Calculated properties

## gas-phase reaction Al(CH3)3 + HOSiH2OSiH2OH → Al(OSiH2OSiH2OH)(CH3)2 + CH4, second reactant: a molecular model of a pair of neighbouring silanols; surface modeled: silica
r²SCAN-D4//ωB97X-D3(BJ) results
remark: not checked against measurements; the new group bends back onto the metal, which a surface may not allow
ΔH of reaction at 298 K: -233.5 kJ/mol

## metathesis reaction TaI$_5$ + Al(CH$_3$)$_3$ → Ta(CH$_3$)I$_4$ + Al(CH$_3$)$_2$I in the gas phase
PBE0-D3(BJ)//ωB97X-D3(BJ) results
remark: not checked against measurements
ΔH of reaction at 298 K: -32.0 kJ/mol

## the gas-phase protolysis Ni(CH2CHCH2)Cp + CH3OH → Ni(CH3O)Cp + CH3CHCH2
PBE0-D3(BJ)//ωB97X-D3(BJ) results
remark: the same calculation in ωB97M-V missed its lab check on transition metals' reaction enthalpies
ΔH of reaction at 298 K: 14.1 kJ/mol

## gas-phase reaction F2 → 2 F
PBE0-D3(BJ) results
remark: not checked against measurements
molar reaction enthalpy at 298 K: 140.5 kJ/mol
ΔrS at 298 K, 1 bar: 115 J/(mol K)